amorphous InGaZnO4 (cooled at 3 K/ps), O atom (of a hydroxyl; neighbours Zn at 1.99 Å (which has 5 O), Zn at 2.00 Å (4 O), In at 2.24 Å (7 O); H at 0.984 Å; 0.98 Å from the defect) at interstitial H (charge -1; as a hydroxyl; nearest metals Ga at 2.4 Å, Zn at 2.5 Å, Zn at 2.6 Å, In at 2.7 Å and In at 2.8 Å) by r²SCAN (remark: not checked against measurements; a learned potential made the glass; metals trap two of the electrons, and in HSE06 such forms are almost never as stable as charge +1; includes a lasting rearrangement of the glass; without the cell's charged background, about 0.2 eV higher per unit of positive charge; with the core hole its sign may differ) => O 1s binding energy shift in the initial-state approximation, relative to the O mean in the pristine film 0.53 eV, O 1s binding energy shift without final-state effects, relative to the same atom in the absence of the defect 0.23 eV
a-InGaZnO (In:Ga:Zn = 2:1:1), O atom (bonded to 1 In, 1 Ga and 1 Zn; 2.93 Å from the defect) at interstitial H (charge -1; as H on metal; nearest metals Ga at 1.8 Å, In at 2.0 Å, Zn at 2.5 Å, In at 3.1 Å and Ga at 3.2 Å) by r²SCAN (remark: not checked against measurements; a learned potential made the glass; usually not the lowest form at this charge; without the cell's charged background, about 0.2 eV higher per unit of positive charge; with the core hole its sign may differ) => O 1s binding energy shift in the initial-state approximation, relative to the O mean in the pristine film -0.22 eV, O 1s binding energy shift without final-state effects, relative to the same atom in the absence of the defect -0.03 eV
amorphous In2O3, O atom (bonded to 3 In; 3.97 Å from the defect) at interstitial H (charge -1; as H on metal; nearest metals In at 1.8 Å, In at 2.0 Å, In at 3.1 Å, In at 3.4 Å and In at 3.4 Å) by r²SCAN (remark: not checked against measurements; a learned potential made the glass; usually not the lowest form at this charge; includes a lasting rearrangement of the glass; without the cell's charged background, about 0.2 eV higher per unit of positive charge; with the core hole its sign may differ) => O 1s binding energy shift in the initial-state approximation, relative to the O mean in the pristine film -0.34 eV, O 1s binding energy shift without final-state effects, relative to the same atom in the absence of the defect -0.14 eV
a-InGaZnO (In:Ga:Zn = 1:3:2), O atom (bonded to 2 Ga and 1 Zn; 3.39 Å from the defect) at interstitial H (charge -1; as H on metal; nearest metals Zn at 1.6 Å, In at 2.1 Å, Ga at 2.4 Å, Ga at 3.1 Å and Ga at 3.2 Å) by r²SCAN (remark: not checked against measurements; a learned potential made the glass; usually not the lowest form at this charge; includes a lasting rearrangement of the glass; without the cell's charged background, about 0.2 eV higher per unit of positive charge; with the core hole its sign may differ) => O 1s binding energy shift in the initial-state approximation, relative to the O mean in the pristine film 0.33 eV, O 1s binding energy shift without final-state effects, relative to the same atom in the absence of the defect -0.02 eV
a-InGaZnO (In:Ga:Zn = 1:2:1), O atom (bonded to 2 In and 1 Ga; 2.96 Å from the defect) at an O vacancy (charge 0; the missing O was bonded to 1 In and 2 Ga; nearest metals In at 1.6 Å, Ga at 1.7 Å, Ga at 2.1 Å, Ga at 3.5 Å and Ga at 3.7 Å) by r²SCAN (remark: not checked against measurements; a learned potential made the glass; with the core hole its sign may differ) => O 1s binding energy shift in the initial-state approximation, relative to the O mean in the pristine film -0.61 eV, O 1s binding energy shift without final-state effects, relative to the same atom in the absence of the defect -0.28 eV
amorphous In-Ga-Zn oxide (In:Ga:Zn = 4:2:3), O atom (bonded to 2 In and 1 Zn; 3.24 Å from the defect) at an O vacancy (charge 0; the missing O was bonded to 1 In, 1 Ga and 1 Zn; nearest metals Ga at 1.6 Å, Zn at 1.7 Å, In at 2.3 Å, In at 3.0 Å and Zn at 3.1 Å) by r²SCAN (remark: not checked against measurements; a learned potential made the glass; with the core hole its sign may differ) => O 1s binding energy shift in the initial-state approximation, relative to the O mean in the pristine film 0.11 eV, O 1s binding energy shift without final-state effects, relative to the same atom in the absence of the defect 0.20 eV
amorphous In-Ga-Zn oxide (In:Ga:Zn = 1:1:4), O atom (bonded to 1 Ga and 3 Zn; 3.34 Å from the defect) at interstitial H (charge -1; as a hydroxyl; nearest metals Ga at 2.4 Å, Zn at 2.5 Å, Zn at 2.6 Å, Ga at 2.8 Å and Ga at 3.0 Å) by r²SCAN (remark: not checked against measurements; a learned potential made the glass; it may ionize in a larger cell; metals trap two of the electrons, and in HSE06 such forms are almost never as stable as charge +1; without the cell's charged background, about 0.2 eV higher per unit of positive charge; with the core hole its sign may differ) => O 1s binding energy shift in the initial-state approximation, relative to the O mean in the pristine film -0.23 eV, O 1s binding energy shift without final-state effects, relative to the same atom in the absence of the defect -0.27 eV
amorphous In-Ga-Zn oxide (In:Ga:Zn = 4:1:1), O atom (bonded to 1 In, 1 Ga and 2 Zn; 3.36 Å from the defect) at an O vacancy (charge +2; the missing O was bonded to 3 In and 1 Zn; nearest metals In at 2.4 Å, In at 2.4 Å, In at 2.5 Å, Zn at 2.5 Å and Zn at 3.2 Å) by r²SCAN (remark: not checked against measurements; a learned potential made the glass; without the cell's charged background, about 0.2 eV higher per unit of positive charge; with the core hole its sign may differ) => O 1s binding energy shift in the initial-state approximation, relative to the O mean in the pristine film 0.00 eV, O 1s binding energy shift without final-state effects, relative to the same atom in the absence of the defect 0.11 eV